First-principles data

Within r2SCAN, a (11-20)-oriented surface of HgSnS2 (P-3m1) (7.3 Å thick layer) is found to have an electron affinity of 3.98 eV.